DFT results

rev-vdW-DF2 gives trigonal Zr3S2Se2Te2 [P3m1, #156] (on the lattice of Mo3S2Se2Te2) a calculated E_gap of 0.00 eV.

r2SCAN predicts that tetragonal Ba7FeBi2O2 [I4/mmm, #139] has a calculated E_gap of 0.00 eV.

PBEsol gives orthorhombic Sr2Ga2Bi [Cmmm, #65] (on the lattice of Sr2Sn2Bi) a calculated E_gap of 0.00 eV.

PBEsol predicts that rhombohedral Na4LiI5 [R-3m, #166] (-1% biaxial strain in the (11-20) plane) has a calculated E_gap of 3.65 eV.